Simulation summary

Cs2TiCl6 (Fm-3m), (111) surface, 5.9 Å film
functional: HSE06
ionisation energy: 7.6 eV

LiCl, (110) film, about 7 Å thick, with Ag for the outermost Li
functional: PBE
ionisation energy: 6.0 eV